crystal & space group & case & method & distance between Ar and its nearest neighbor N in the 0 charge state [angstrom] \\
\hline
β-Si3N4 & P63/m & interstitial Ar & DD-RSH-CAM & 2.62 \\